{"formula": "orthorhombic zinc germanium dinitride", "case": "(100) facet, 13.6 Å thick film", "xc": "DFT (PBEsol)", "IP [eV]": 5.5}
{"formula": "trigonal trimagnesium diphosphide", "sg": "P-3m1, no. 164", "case": "(11-20) facet, 6.2 Å thick film", "xc": "PBEsol+D3", "IP [eV]": 4.5}
{"formula": "wurtzite HgTe", "sg": "P63mc", "case": "(10-10) surface, 12.0 Å film", "xc": "DFT (PBE)", "IP [eV]": 4.8, "measured": "HgTe (F-43m): ionisation energy = 5.5 eV (photoelectric threshold)"}
{"formula": "trigonal HgZn₃S₄", "sg": "P3m1, no. 156", "case": "(11-20) facet, 9.6 Å thick film", "xc": "PBE+D3(BJ)", "IP [eV]": 5.8}
{"formula": "B8 magnesium telluride", "case": "(10-10) facet, 18.3 Å thick film", "xc": "DFT (PBE)", "IP [eV]": 5.6}
{"formula": "α-GeTe", "sg": "R3m", "case": "(11-20) surface, 4.2 Å film", "xc": "DFT (PBE)", "IP [eV]": 4.6}
{"formula": "orthorhombic CaCdS₂O₈", "sg": "Amm2, no. 38", "case": "(010) facet, 6.9 Å thick film", "xc": "revPBE+D3", "IP [eV]": 7.2}
{"formula": "ZrSn₂S₆", "case": "2D form", "xc": "LAK", "IP [eV]": 7.1}
{"formula": "aluminium arsenide", "case": "thin (110)-oriented layer, about 14 Å thick, with antimony in place of the outermost arsenic", "xc": "PBEsol+D3(BJ)", "IP [eV]": 4.7}
{"formula": "Li3N", "sg": "P6/mmm", "case": "(10-10) surface, 9.4 Å film", "xc": "DFT (PBEsol)", "IP [eV]": 2.9}
{"formula": "3C-carborundum", "case": "(110) facet, d_slab = 15.4 Å, hydrogen termination", "xc": "PBEsol+D3", "IP [eV]": 5.0}
{"formula": "monoclinic Al₂PSb", "sg": "Cm, no. 8", "case": "(010) facet, 10.4 Å thick film", "xc": "HSE06@PBE", "IP [eV]": 5.6}
{"formula": "trigonal carbon dioxide", "sg": "P3₁21, no. 152", "case": "(0001) facet, 4.6 Å thick film", "xc": "PBE0@PBE", "IP [eV]": 11.1}
{"formula": "CuGaPCl", "sg": "R3m", "case": "(11-20) surface, 7.7 Å film", "xc": "r2SCAN meta-GGA", "IP [eV]": 5.6}
{"formula": "orthorhombic aluminum chloride oxide", "sg": "Pmmn, no. 59", "case": "2D form, 3 layers thick", "xc": "PBE+D3(BJ)", "IP [eV]": 7.9}
{"formula": "RbInTe₂", "case": "thin (101)-oriented layer, about 8 Å thick, with potassium in place of the outermost rubidium", "xc": "rVV10", "IP [eV]": 4.8}